PBEsol predicts that Ti5Nb4Al [P4/mmm] has a cell volume per atom of 16.7 Å3/atom.

PBEsol predicts that Ta$_{2}$Nb$_{2}$C$_{5}$ [Cm, no. 8] has a cell volume per atom of 11.8 Å3/atom.